First-principles data

ordered Ge0.25Si0.75O2 (space group P3, No. 143) by r2SCAN → conduction-band effective mass 0.61 m_e